First-principles data

SG4 predicts that an Ag-on-Cu substitution in AuCu2Zn in Pmmm (1/16 substitution) (remark: doubtful: it includes the strain energy of another functional's geometry) has a ΔE_sub of 0.24 eV.